{"formula": "La2NiGa", "sg": "Amm2", "xc": "r2SCAN", "formation enthalpy [eV/atom]": -0.42}